Relaxed structures from a DFT study of the reaction (O)2Al(OiPr)* + H2O → (O)2Al(OH)* + iPrOH (co-reactant's ligand exchange; following O-H* + AlMe2(OiPr) → O-AlMe(OiPr)* + CH4 and then O-H* + O-AlMe(OiPr)* → (O)2Al(OiPr)* + CH4; the grafted Al is bonded to two O, one OH and one Si of the surface) on amorphous SiO2 with 4.1 OH per nm²

They can include metastable forms, forms that only their symmetry keeps from distorting, and reference structures, such as a clean host or a free molecule. Many lattices were held, and may come from another functional. Learned potentials proposed many of the starting structures, and made any amorphous part.

A slab (1 Al, 4 C, 21 H, 61 O and 29 Si atoms), relaxed in r2SCAN+rVV10 with the first 34 atoms held:
116
Lattice="12.0481 0 0 -0.1842 12.0409 0 0 0 27.5" pbc="T T F"
H 6.495 8.504 6
H 1.397 2.37 6.221
H 5.891 4.253 6.189
H 11.44 11.547 6.235
O 0.269 11.591 6.618
O 0.771 2.226 6.933
O 8.161 3.645 7.092
H 10.633 4.226 7.212
Si 6.606 3.958 7.436
Si 6.571 8.685 7.449
Si 0.771 0.764 7.654
O 7.192 10.182 7.743
H 2.94 4.14 7.884
Si 9.444 3.98 8.027
O 5.941 2.668 8.148
O 7.549 7.546 8.092
O 5.076 8.57 8.086
O 2.237 0.405 8.21
O 6.488 5.182 8.481
O 9.145 0.083 8.704
O 11.695 0.874 8.784
O 9.067 5.368 8.81
O 3.884 10.753 8.875
O 9.703 2.679 8.951
Si 7.654 6.183 8.968
Si 7.948 10.878 9
Si 3.326 0.06 9.347
Si 10.2 1.178 9.301
Si 4.285 9.267 9.312
O 8.806 9.659 9.647
O 2.968 8.441 9.835
O 6.863 11.426 10.101
O 5.329 9.28 10.562
O 2.308 11.819 10.685
Si 3.023 4.294 9.327
O 3.035 5.892 9.443
O 4.471 1.163 9.659
Si 5.369 2.511 9.668
O 4.386 3.743 9.993
O 1.808 3.608 10.156
O 7.318 6.407 10.54
Si 2.858 7.015 10.557
O 6.537 2.62 10.797
O 10.347 1.092 10.904
O 1.402 6.771 11.241
Si 9.203 9.479 11.214
O 11.724 3.281 11.541
O 10.689 9.996 11.51
O 4.129 7.026 11.579
Si 1.291 3.31 11.664
O 9.009 7.955 11.698
Si 7.104 11.474 11.718
O 9.038 3.175 11.774
Si 10.449 2.361 11.916
Si 4.954 8.405 11.909
Si 7.601 2.431 12.011
Si 7.657 7.097 11.952
Si 2.007 0.282 12.141
O 7.943 0.857 12.06
O 8.181 10.35 12.093
O 1.946 1.92 12.216
O 0.335 11.781 12.374
O 6.398 7.987 12.488
O 1.68 4.575 12.651
Si 1.174 6.128 12.713
O 5.867 11.267 12.739
Si 11.402 10.597 12.832
O 3.954 9.248 12.85
O 7.962 6.083 13.184
O 11.705 6.148 13.32
O 2.765 11.629 13.267
O 10.735 1.85 13.412
O 0.186 9.327 13.411
O 7.103 2.807 13.501
O 1.954 7.191 13.676
O 10.352 11.268 13.88
Si 3.376 10.287 13.954
H 4.268 5.782 14.424
Si 1.172 8.463 14.363
Si 5.97 11.282 14.403
Si 10.268 0.73 14.484
H 4.648 3.34 14.487
Si 8.263 6.578 14.7
O 8.738 1.069 14.844
Si 11.206 6.616 14.807
O 9.733 7.254 14.751
O 6.196 0.767 14.884
Si 7.337 1.909 14.875
H 2.984 3.717 14.943
O 2.286 9.498 14.88
O 4.567 10.682 14.942
O 7.213 10.439 14.968
H 7.15 9.472 15.051
C 4.029 3.822 15.247
O 7.178 7.594 15.319
C 4.397 5.287 15.399
O 0.188 7.713 15.431
H 6.389 7.036 15.571
H 11.678 4.574 15.724
O 8.382 5.251 15.707
O 11.232 0.972 15.77
O 11.045 5.296 15.772
O 5.77 5.436 15.761
H 9.316 5.002 15.906
O 7.201 2.834 16.145
H 4.163 3.286 16.194
H 2.469 5.931 16.156
C 3.528 5.993 16.427
H 11.094 0.427 16.547
H 3.794 7.051 16.503
Al 6.928 4.46 16.642
H 3.66 5.534 17.412
C 7.123 4.786 18.543
H 7.117 5.853 18.789
H 8.05 4.362 18.945
H 6.305 4.328 19.112

A slab (1 Al, 4 C, 21 H, 61 O and 29 Si atoms), relaxed in r2SCAN+rVV10 with the first 34 atoms held:
116
Lattice="12.0481 0 0 -0.1842 12.0409 0 0 0 27.5" pbc="T T F"
H 6.495 8.504 6
H 1.397 2.37 6.221
H 5.891 4.253 6.189
H 11.44 11.547 6.235
O 0.269 11.591 6.618
O 0.771 2.226 6.933
O 8.161 3.645 7.092
H 10.633 4.226 7.212
Si 6.606 3.958 7.436
Si 6.571 8.685 7.449
Si 0.771 0.764 7.654
O 7.192 10.182 7.743
H 2.94 4.14 7.884
Si 9.444 3.98 8.027
O 5.941 2.668 8.148
O 7.549 7.546 8.092
O 5.076 8.57 8.086
O 2.237 0.405 8.21
O 6.488 5.182 8.481
O 9.145 0.083 8.704
O 11.695 0.874 8.784
O 9.067 5.368 8.81
O 3.884 10.753 8.875
O 9.703 2.679 8.951
Si 7.654 6.183 8.968
Si 7.948 10.878 9
Si 3.326 0.06 9.347
Si 10.2 1.178 9.301
Si 4.285 9.267 9.312
O 8.806 9.659 9.647
O 2.968 8.441 9.835
O 6.863 11.426 10.101
O 5.329 9.28 10.562
O 2.308 11.819 10.685
Si 3.021 4.293 9.325
O 3.037 5.891 9.442
O 4.472 1.162 9.658
Si 5.368 2.511 9.669
O 4.383 3.741 9.994
O 1.802 3.607 10.148
O 7.317 6.411 10.539
Si 2.863 7.014 10.555
O 6.531 2.622 10.803
O 10.339 1.09 10.905
O 1.406 6.775 11.236
Si 9.204 9.479 11.213
O 11.716 3.277 11.534
O 10.69 9.997 11.506
O 4.134 7.025 11.577
Si 1.283 3.309 11.655
O 9.009 7.956 11.701
Si 7.102 11.471 11.718
O 9.03 3.173 11.781
Si 10.441 2.36 11.916
Si 4.955 8.406 11.91
Si 7.592 2.431 12.021
Si 7.656 7.098 11.953
Si 2.005 0.283 12.139
O 7.931 0.855 12.069
O 8.186 10.353 12.092
O 1.941 1.92 12.211
O 0.334 11.781 12.374
O 6.4 7.989 12.492
O 1.668 4.574 12.639
Si 1.175 6.13 12.705
O 5.868 11.249 12.739
O 3.947 9.246 12.846
Si 11.401 10.597 12.83
O 7.961 6.073 13.176
O 11.704 6.156 13.304
O 2.764 11.632 13.265
O 10.731 1.851 13.412
O 0.182 9.324 13.407
O 7.099 2.803 13.515
O 1.954 7.188 13.674
Si 3.37 10.286 13.95
O 10.352 11.267 13.879
H 4.405 5.376 14.137
Si 1.171 8.462 14.358
Si 5.968 11.258 14.402
Si 10.267 0.73 14.485
H 4.728 3.736 14.733
Si 8.273 6.533 14.701
O 9.733 7.234 14.748
Si 11.213 6.615 14.794
O 6.199 0.743 14.881
O 8.738 1.067 14.851
Si 7.328 1.895 14.883
H 3.1 4.418 14.857
C 4.166 4.653 14.925
O 2.279 9.501 14.876
O 4.561 10.671 14.941
O 7.202 10.401 14.97
H 7.119 9.439 15.073
O 7.168 7.488 15.364
O 0.187 7.713 15.427
H 11.707 4.557 15.666
O 8.458 5.171 15.656
O 11.079 5.281 15.749
O 11.233 0.974 15.769
H 9.416 4.97 15.819
H 6.479 6.905 15.816
H 4.034 7.272 15.801
O 7.168 2.799 16.164
C 4.507 5.227 16.288
O 5.913 5.471 16.372
H 11.098 0.428 16.546
H 2.696 6.386 16.546
C 3.78 6.53 16.565
Al 7.204 4.382 16.835
H 4.232 4.494 17.063
H 4.059 6.929 17.543
C 7.893 4.499 18.644
H 8.849 3.976 18.756
H 8.046 5.533 18.971
H 7.207 4.04 19.365

A slab (1 Al, 4 C, 21 H, 61 O and 29 Si atoms), relaxed in r2SCAN+rVV10 with the first 34 atoms held:
116
Lattice="12.0481 0 0 -0.1842 12.0409 0 0 0 27.5" pbc="T T F"
H 6.495 8.504 6
H 1.397 2.37 6.221
H 5.891 4.253 6.189
H 11.44 11.547 6.235
O 0.269 11.591 6.618
O 0.771 2.226 6.933
O 8.161 3.645 7.092
H 10.633 4.226 7.212
Si 6.606 3.958 7.436
Si 6.571 8.685 7.449
Si 0.771 0.764 7.654
O 7.192 10.182 7.743
H 2.94 4.14 7.884
Si 9.444 3.98 8.027
O 5.941 2.668 8.148
O 7.549 7.546 8.092
O 5.076 8.57 8.086
O 2.237 0.405 8.21
O 6.488 5.182 8.481
O 9.145 0.083 8.704
O 11.695 0.874 8.784
O 9.067 5.368 8.81
O 3.884 10.753 8.875
O 9.703 2.679 8.951
Si 7.654 6.183 8.968
Si 7.948 10.878 9
Si 3.326 0.06 9.347
Si 10.2 1.178 9.301
Si 4.285 9.267 9.312
O 8.806 9.659 9.647
O 2.968 8.441 9.835
O 6.863 11.426 10.101
O 5.329 9.28 10.562
O 2.308 11.819 10.685
Si 3.021 4.293 9.325
O 3.037 5.891 9.442
O 4.472 1.162 9.658
Si 5.368 2.511 9.669
O 4.383 3.741 9.994
O 1.802 3.604 10.147
O 7.318 6.41 10.54
Si 2.862 7.014 10.555
O 6.533 2.623 10.801
O 10.341 1.09 10.905
O 1.405 6.775 11.236
Si 9.204 9.479 11.214
O 11.718 3.278 11.535
O 10.691 9.997 11.507
O 4.133 7.024 11.577
Si 1.286 3.308 11.656
O 9.01 7.956 11.701
Si 7.103 11.472 11.718
O 9.032 3.174 11.779
Si 10.443 2.36 11.916
Si 4.956 8.405 11.91
Si 7.593 2.432 12.019
Si 7.657 7.097 11.953
Si 2.007 0.283 12.14
O 7.932 0.857 12.066
O 8.186 10.354 12.092
O 1.942 1.919 12.211
O 0.336 11.78 12.376
O 6.4 7.988 12.492
O 1.673 4.573 12.637
Si 1.178 6.128 12.705
O 5.868 11.251 12.74
O 3.949 9.246 12.846
Si 11.403 10.595 12.83
O 7.964 6.075 13.178
O 11.708 6.151 13.308
O 2.767 11.632 13.265
O 10.732 1.851 13.412
O 0.182 9.322 13.408
O 7.099 2.805 13.512
O 1.957 7.188 13.672
O 10.354 11.266 13.881
Si 3.373 10.286 13.95
H 4.315 5.274 14.148
Si 1.174 8.461 14.357
Si 5.97 11.262 14.403
Si 10.267 0.729 14.484
Si 8.279 6.54 14.701
O 9.74 7.237 14.747
O 8.737 1.063 14.844
H 4.6 3.663 14.835
Si 11.219 6.614 14.797
O 6.197 0.747 14.88
Si 7.33 1.896 14.879
O 2.282 9.5 14.875
O 4.564 10.671 14.942
H 3.004 4.414 14.976
C 4.08 4.612 14.988
O 7.206 10.408 14.97
H 7.127 9.444 15.071
O 7.18 7.504 15.36
O 0.194 7.711 15.429
H 11.705 4.555 15.671
O 8.458 5.182 15.664
H 4.049 7.279 15.707
O 11.229 0.977 15.771
H 9.415 4.978 15.83
O 11.08 5.283 15.755
H 6.478 6.922 15.79
O 7.18 2.8 16.162
C 4.497 5.256 16.298
O 5.909 5.469 16.306
H 11.091 0.431 16.548
C 3.813 6.592 16.527
H 2.725 6.478 16.567
Al 7.187 4.388 16.819
H 4.237 4.579 17.128
H 4.147 7.042 17.465
C 7.815 4.512 18.649
H 8.764 3.984 18.796
H 7.962 5.546 18.978
H 7.104 4.057 19.349

A slab (1 Al, 4 C, 21 H, 61 O and 29 Si atoms), relaxed in r2SCAN+rVV10 with the first 34 atoms held:
116
Lattice="12.0481 0 0 -0.1842 12.0409 0 0 0 27.5" pbc="T T F"
H 6.495 8.504 6
H 1.397 2.37 6.221
H 5.891 4.253 6.189
H 11.44 11.547 6.236
O 0.269 11.59 6.618
O 0.771 2.226 6.933
O 8.161 3.645 7.092
H 10.634 4.226 7.212
Si 6.606 3.958 7.436
Si 6.571 8.685 7.449
Si 0.771 0.764 7.654
O 7.192 10.182 7.744
H 2.94 4.14 7.884
Si 9.444 3.98 8.027
O 5.941 2.668 8.148
O 7.549 7.546 8.092
O 5.076 8.57 8.086
O 2.237 0.405 8.21
O 6.488 5.182 8.481
O 9.145 0.083 8.704
O 11.695 0.874 8.784
O 9.067 5.368 8.81
O 3.884 10.753 8.875
O 9.703 2.679 8.951
Si 7.654 6.183 8.968
Si 7.948 10.878 9
Si 3.326 0.06 9.346
Si 10.2 1.178 9.301
Si 4.285 9.267 9.312
O 8.806 9.659 9.647
O 2.968 8.441 9.835
O 6.863 11.426 10.101
O 5.329 9.28 10.562
O 2.308 11.819 10.685
Si 2.998 4.286 9.33
O 2.981 5.883 9.458
O 4.477 1.165 9.665
Si 5.364 2.525 9.681
O 4.377 3.754 9.987
O 1.799 3.554 10.145
O 7.306 6.445 10.522
Si 2.846 7.016 10.571
O 10.311 1.072 10.904
O 6.5 2.658 10.866
Si 9.223 9.496 11.208
O 1.409 6.79 11.287
O 10.719 9.987 11.479
O 11.727 3.224 11.563
O 4.149 7.012 11.555
Si 1.298 3.281 11.669
O 9.007 7.986 11.711
Si 7.096 11.47 11.709
O 9.034 3.168 11.785
Si 10.438 2.33 11.928
Si 7.649 7.132 11.929
Si 4.946 8.398 11.905
O 7.876 0.865 12.089
Si 7.597 2.444 12.054
O 8.226 10.4 12.099
Si 2.02 0.264 12.151
O 1.963 1.897 12.23
O 0.343 11.766 12.371
O 6.402 8.02 12.49
O 1.696 4.551 12.62
Si 1.167 6.093 12.741
O 5.854 11.216 12.713
O 3.923 9.22 12.838
Si 11.473 10.525 12.805
O 7.951 6.07 13.102
O 11.693 6.125 13.31
O 0.268 9.254 13.322
O 2.76 11.589 13.279
O 10.669 1.778 13.416
O 7.244 2.782 13.632
O 1.966 7.11 13.737
O 10.44 11.145 13.909
Si 3.334 10.225 13.966
Si 1.151 8.383 14.379
Si 5.929 11.211 14.365
Si 10.336 0.609 14.483
H 7.633 4.288 14.631
Si 8.197 6.432 14.669
H 8.022 10.541 14.736
O 8.752 0.745 14.786
O 6.206 0.69 14.87
Si 7.446 1.718 14.927
Si 11.258 6.409 14.881
O 9.71 6.893 14.916
O 2.256 9.443 14.897
O 7.121 10.231 14.897
O 4.557 10.611 14.934
H 7.141 8.384 15.204
O 7.927 4.925 15.326
O 7.15 7.42 15.353
O 0.106 7.691 15.407
O 11.494 5.082 15.732
O 11.248 0.778 15.802
H 11.249 1.634 16.244
O 7.482 2.551 16.259
H 10.787 4.708 16.343
Al 7.985 4.038 16.993
O 9.707 4.081 17.313
H 0.119 3.336 17.95
H 5.787 4.883 17.964
C 6.827 4.86 18.305
H 11.035 2.041 18.428
H 11.493 5.797 18.389
H 7.115 5.895 18.521
C 10.256 4.047 18.643
C 11.396 3.044 18.671
H 9.86 6.141 18.997
C 10.698 5.441 19.051
H 9.47 3.71 19.336
H 6.834 4.324 19.26
H 11.858 3.002 19.661
H 11.079 5.441 20.076

A slab (1 Al, 3 C, 17 H, 61 O and 29 Si atoms), relaxed in r2SCAN+rVV10 with the first 34 atoms held:
111
Lattice="12.0481 0 0 -0.1842 12.0409 0 0 0 27.5" pbc="T T F"
H 6.495 8.504 6
H 1.397 2.37 6.221
H 5.891 4.253 6.189
H 11.44 11.547 6.236
O 0.269 11.59 6.618
O 0.771 2.226 6.933
O 8.161 3.645 7.092
H 10.634 4.226 7.212
Si 6.606 3.958 7.436
Si 6.571 8.685 7.449
Si 0.771 0.764 7.654
O 7.192 10.182 7.744
H 2.94 4.14 7.884
Si 9.444 3.98 8.027
O 5.941 2.668 8.148
O 7.549 7.546 8.092
O 5.076 8.57 8.086
O 2.237 0.405 8.21
O 6.488 5.182 8.481
O 9.145 0.083 8.704
O 11.695 0.874 8.784
O 9.067 5.368 8.81
O 3.884 10.753 8.875
O 9.703 2.679 8.951
Si 7.654 6.183 8.968
Si 7.948 10.878 9
Si 3.326 0.06 9.346
Si 10.2 1.178 9.301
Si 4.285 9.267 9.312
O 8.806 9.659 9.647
O 2.968 8.441 9.835
O 6.863 11.426 10.101
O 5.329 9.28 10.562
O 2.308 11.819 10.685
Si 3.018 4.293 9.33
O 3.039 5.889 9.475
O 4.477 1.161 9.665
Si 5.364 2.518 9.661
O 4.384 3.744 9.993
O 1.814 3.571 10.146
O 7.319 6.377 10.549
Si 2.851 7.023 10.578
O 6.56 2.672 10.754
O 10.403 1.097 10.895
Si 9.179 9.473 11.223
O 1.402 6.779 11.259
O 10.681 9.93 11.527
O 11.749 3.284 11.563
O 4.11 7.067 11.614
Si 1.314 3.294 11.667
O 8.982 7.95 11.697
Si 7.129 11.538 11.714
O 9.099 3.209 11.765
O 8.057 0.9 11.868
Si 10.488 2.352 11.919
Si 7.659 2.453 11.918
Si 4.958 8.428 11.927
Si 7.64 7.084 11.956
Si 1.988 0.257 12.136
O 8.158 10.366 12.113
O 1.935 1.889 12.225
O 0.326 11.717 12.312
O 6.408 8.01 12.47
O 1.721 4.557 12.628
Si 1.171 6.093 12.718
Si 11.483 10.482 12.814
O 5.93 11.553 12.818
O 4.072 9.32 12.93
O 11.684 6.134 13.247
O 7.904 6.136 13.254
O 2.701 11.589 13.282
O 10.758 1.782 13.406
O 7.142 2.726 13.421
O 0.286 9.231 13.379
O 1.994 7.098 13.707
O 10.503 11.135 13.934
Si 3.367 10.299 14.013
Si 10.339 0.602 14.435
Si 1.191 8.343 14.403
O 8.724 0.689 14.527
Si 5.922 11.535 14.481
Si 11.101 6.487 14.747
Si 8.202 6.826 14.706
O 9.718 7.363 14.679
Si 7.641 1.907 14.758
O 2.321 9.408 14.906
H 7.949 10.791 14.914
O 7.044 10.461 15.005
O 4.514 10.918 14.968
O 6.337 0.975 15.128
H 7.044 8.791 15.091
O 7.106 7.824 15.27
O 0.153 7.549 15.399
O 10.714 5.114 15.481
O 8.337 2.948 15.736
O 11.074 0.789 15.858
O 8.117 5.6 15.873
Al 9.379 4.259 16.241
H 7.232 5.482 16.242
H 10.78 1.468 16.474
H 0.317 3.554 17.558
O 9.741 3.926 17.864
H 11.025 5.495 18.3
C -0.041 3.616 18.591
C 10.766 4.489 18.672
H 11.775 2.606 18.945
H 0.769 4.016 19.207
C 10.247 4.613 20.093
H 9.356 5.243 20.124
H 9.979 3.624 20.475
H 11.004 5.049 20.751

A slab (1 Al, 3 C, 17 H, 61 O and 29 Si atoms), relaxed in r2SCAN+rVV10 with the first 34 atoms held:
111
Lattice="12.0481 0 0 -0.1842 12.0409 0 0 0 27.5" pbc="T T F"
H 6.495 8.504 6
H 1.397 2.37 6.221
H 5.891 4.253 6.189
H 11.44 11.547 6.236
O 0.269 11.59 6.618
O 0.771 2.226 6.933
O 8.161 3.645 7.092
H 10.634 4.226 7.212
Si 6.606 3.958 7.436
Si 6.571 8.685 7.449
Si 0.771 0.764 7.654
O 7.192 10.182 7.744
H 2.94 4.14 7.884
Si 9.444 3.98 8.027
O 5.941 2.668 8.148
O 7.549 7.546 8.092
O 5.076 8.57 8.086
O 2.237 0.405 8.21
O 6.488 5.182 8.481
O 9.145 0.083 8.704
O 11.695 0.874 8.784
O 9.067 5.368 8.81
O 3.884 10.753 8.875
O 9.703 2.679 8.951
Si 7.654 6.183 8.968
Si 7.948 10.878 9
Si 3.326 0.06 9.346
Si 10.2 1.178 9.301
Si 4.285 9.267 9.312
O 8.806 9.659 9.647
O 2.968 8.441 9.835
O 6.863 11.426 10.101
O 5.329 9.28 10.562
O 2.308 11.819 10.685
Si 3.023 4.292 9.33
O 3.024 5.887 9.481
O 4.475 1.164 9.665
Si 5.368 2.518 9.664
O 4.394 3.752 9.991
O 1.827 3.555 10.143
O 7.315 6.377 10.546
Si 2.844 7.024 10.583
O 6.555 2.661 10.772
O 10.403 1.097 10.893
Si 9.177 9.473 11.224
O 1.397 6.782 11.274
O 11.752 3.294 11.539
O 10.678 9.928 11.537
O 4.107 7.066 11.614
Si 1.317 3.289 11.661
O 8.982 7.949 11.691
Si 7.128 11.539 11.713
O 9.099 3.211 11.752
O 8.063 0.896 11.883
Si 10.492 2.363 11.901
Si 7.664 2.451 11.932
Si 4.958 8.425 11.926
Si 7.64 7.084 11.951
Si 1.988 0.25 12.138
O 8.154 10.363 12.113
O 1.924 1.882 12.227
O 0.329 11.701 12.323
O 6.408 8.009 12.467
O 1.729 4.549 12.622
Si 1.172 6.082 12.729
Si 11.479 10.473 12.826
O 5.923 11.557 12.811
O 4.072 9.315 12.931
O 7.907 6.133 13.242
O 11.692 6.103 13.278
O 2.704 11.585 13.285
O 10.776 1.794 13.382
O 7.179 2.729 13.445
O 0.271 9.22 13.401
O 1.994 7.09 13.717
O 10.499 11.138 13.946
Si 3.371 10.294 14.015
Si 10.37 0.629 14.419
Si 1.189 8.331 14.416
Si 5.927 11.537 14.474
O 8.759 0.697 14.563
Si 8.203 6.82 14.696
O 9.724 7.346 14.678
Si 7.664 1.912 14.79
Si 11.101 6.463 14.776
H 7.962 10.798 14.849
O 2.32 9.405 14.909
O 7.062 10.467 14.979
O 4.522 10.914 14.967
O 6.356 0.969 15.128
H 7.062 8.8 15.066
O 7.117 7.836 15.255
O 0.156 7.535 15.417
O 10.702 5.102 15.526
O 11.164 1.007 15.775
O 8.33 2.943 15.795
O 8.09 5.598 15.849
Al 9.35 4.271 16.3
H 7.242 5.57 16.311
H 11.026 0.494 16.574
H 0.136 4.059 17.847
O 9.523 4.195 17.985
H 10.62 5.915 18.356
C 10.439 4.917 18.792
C 11.767 4.178 18.851
H 11.619 3.184 19.285
H 0.446 4.72 19.463
H 8.881 5.637 20.104
C 9.828 5.097 20.17
H 9.631 4.117 20.615
H 10.5 5.651 20.831

A slab (1 Al, 3 C, 17 H, 61 O and 29 Si atoms), relaxed in r2SCAN+rVV10 with the first 34 atoms held:
111
Lattice="12.0481 0 0 -0.1842 12.0409 0 0 0 27.5" pbc="T T F"
H 6.495 8.504 6
H 1.397 2.37 6.221
H 5.891 4.253 6.189
H 11.44 11.547 6.236
O 0.269 11.59 6.618
O 0.771 2.226 6.933
O 8.161 3.645 7.092
H 10.634 4.226 7.212
Si 6.606 3.958 7.436
Si 6.571 8.685 7.449
Si 0.771 0.764 7.654
O 7.192 10.182 7.744
H 2.94 4.14 7.884
Si 9.444 3.98 8.027
O 5.941 2.668 8.148
O 7.549 7.546 8.092
O 5.076 8.57 8.086
O 2.237 0.405 8.21
O 6.488 5.182 8.481
O 9.145 0.083 8.704
O 11.695 0.874 8.784
O 9.067 5.368 8.81
O 3.884 10.753 8.875
O 9.703 2.679 8.951
Si 7.654 6.183 8.968
Si 7.948 10.878 9
Si 3.326 0.06 9.346
Si 10.2 1.178 9.301
Si 4.285 9.267 9.312
O 8.806 9.659 9.647
O 2.968 8.441 9.835
O 6.863 11.426 10.101
O 5.329 9.28 10.562
O 2.308 11.819 10.685
Si 3.024 4.293 9.331
O 3.027 5.888 9.484
O 4.475 1.164 9.665
Si 5.368 2.517 9.664
O 4.395 3.751 9.991
O 1.829 3.558 10.146
O 7.315 6.374 10.547
Si 2.844 7.025 10.586
O 6.557 2.657 10.771
O 10.405 1.096 10.894
Si 9.184 9.47 11.22
O 1.398 6.78 11.278
O 11.753 3.293 11.543
O 10.692 9.913 11.515
O 4.106 7.07 11.618
O 9.102 3.212 11.745
Si 1.318 3.291 11.663
O 8.984 7.946 11.687
Si 7.134 11.537 11.714
O 8.066 0.896 11.888
Si 10.493 2.363 11.902
Si 7.668 2.452 11.929
Si 7.64 7.085 11.949
Si 4.959 8.429 11.927
Si 1.988 0.25 12.138
O 8.163 10.363 12.109
O 1.924 1.882 12.229
O 0.329 11.701 12.322
O 6.411 8.012 12.462
O 1.726 4.549 12.629
Si 1.171 6.084 12.735
Si 11.482 10.463 12.81
O 5.932 11.555 12.816
O 4.078 9.321 12.934
O 7.905 6.144 13.249
O 11.69 6.101 13.283
O 2.706 11.588 13.285
O 10.771 1.797 13.389
O 7.19 2.738 13.442
O 0.28 9.218 13.391
O 1.994 7.09 13.722
O 10.472 11.119 13.902
Si 3.373 10.299 14.018
Si 10.382 0.6 14.407
Si 1.19 8.335 14.418
Si 5.932 11.55 14.479
O 8.776 0.714 14.583
Si 8.197 6.86 14.688
O 9.722 7.373 14.664
Si 7.676 1.925 14.788
Si 11.091 6.478 14.774
O 2.324 9.407 14.908
H 7.967 10.849 14.933
O 7.069 10.494 15.003
O 4.525 10.927 14.966
O 6.364 0.986 15.126
H 7.079 8.854 15.073
O 7.116 7.883 15.239
O 0.152 7.541 15.414
O 10.665 5.119 15.52
O 11.216 0.751 15.782
O 8.341 2.966 15.789
O 8.053 5.656 15.863
H 11.339 1.619 16.175
Al 9.301 4.338 16.307
H 7.274 5.77 16.421
O 9.545 4.274 17.981
H 9.739 1.586 18.085
H 7.952 3.163 18.698
C 9.792 2.125 19.035
C 8.993 3.416 18.966
H 10.841 2.351 19.254
H 9.411 1.463 19.818
H 8.408 5.075 20.218
C 8.987 4.152 20.294
H 10.01 4.415 20.576
H 8.553 3.533 21.084

A slab (1 Al, 3 C, 17 H, 61 O and 29 Si atoms), relaxed in r2SCAN+rVV10 with the first 34 atoms held:
111
Lattice="12.0481 0 0 -0.1842 12.0409 0 0 0 27.5" pbc="T T F"
H 6.495 8.504 6
H 1.397 2.37 6.221
H 5.891 4.253 6.189
H 11.44 11.547 6.236
O 0.269 11.59 6.618
O 0.771 2.226 6.933
O 8.161 3.645 7.092
H 10.634 4.226 7.212
Si 6.606 3.958 7.436
Si 6.571 8.685 7.449
Si 0.771 0.764 7.654
O 7.192 10.182 7.744
H 2.94 4.14 7.884
Si 9.444 3.98 8.027
O 5.941 2.668 8.148
O 7.549 7.546 8.092
O 5.076 8.57 8.086
O 2.237 0.405 8.21
O 6.488 5.182 8.481
O 9.145 0.083 8.704
O 11.695 0.874 8.784
O 9.067 5.368 8.81
O 3.884 10.753 8.875
O 9.703 2.679 8.951
Si 7.654 6.183 8.968
Si 7.948 10.878 9
Si 3.326 0.06 9.346
Si 10.2 1.178 9.301
Si 4.285 9.267 9.312
O 8.806 9.659 9.647
O 2.968 8.441 9.835
O 6.863 11.426 10.101
O 5.329 9.28 10.562
O 2.308 11.819 10.685
Si 3.005 4.295 9.333
O 2.991 5.89 9.476
O 4.473 1.164 9.66
Si 5.364 2.518 9.671
O 4.377 3.748 9.99
O 1.793 3.59 10.154
O 7.301 6.465 10.516
Si 2.85 7.025 10.587
O 6.528 2.627 10.812
O 10.355 1.097 10.903
Si 9.205 9.482 11.212
O 1.418 6.801 11.322
O 10.695 10.004 11.466
O 11.73 3.282 11.591
O 4.141 7.033 11.583
Si 1.304 3.315 11.679
O 9.01 7.969 11.729
Si 7.104 11.489 11.707
O 9.04 3.173 11.796
Si 10.452 2.352 11.931
Si 7.651 7.109 11.944
Si 4.963 8.408 11.92
O 7.967 0.858 12.036
Si 7.601 2.428 12.02
Si 2.021 0.292 12.141
O 8.183 10.36 12.104
O 1.965 1.924 12.219
O 0.339 11.806 12.362
O 6.407 7.988 12.517
O 1.725 4.572 12.649
O 5.866 11.316 12.73
Si 1.211 6.117 12.787
Si 11.447 10.578 12.777
O 3.963 9.263 12.851
O 7.949 5.967 13.039
O 0.273 9.318 13.291
O 2.778 11.639 13.265
O 10.722 1.807 13.421
O 11.756 6.102 13.419
O 7.099 2.741 13.529
O 1.972 7.181 13.768
O 10.374 11.195 13.844
Si 3.379 10.295 13.96
Si 1.175 8.492 14.358
H 7.97 10.268 14.353
Si 5.967 11.269 14.389
Si 10.296 0.645 14.472
Si 8.536 5.866 14.522
H 10.22 4.219 14.743
O 9.252 4.315 14.725
O 8.75 0.947 14.812
O 9.711 6.953 14.782
Si 7.373 1.83 14.883
Si 11.287 6.581 14.926
O 2.277 9.535 14.884
O 7.162 10.305 14.877
O 4.577 10.681 14.945
O 6.202 0.731 14.958
O 0.107 7.867 15.415
O 7.515 5.67 15.728
O 11.228 0.701 15.79
O 11.501 5.307 15.904
O 7.375 2.745 16.188
Al 8.23 4.203 16.368
H 11.048 1.358 16.467
H 10.885 5.124 16.651
O 9.454 4.406 17.548
H 9.7 1.791 18.048
H 11.316 2.577 18.123
C 10.353 2.449 18.632
C 9.702 3.808 18.823
H 11.531 4.901 19.122
H 8.741 3.673 19.341
H 10.546 1.962 19.591
C 10.571 4.753 19.628
H 10.084 5.724 19.736
H 10.768 4.35 20.624
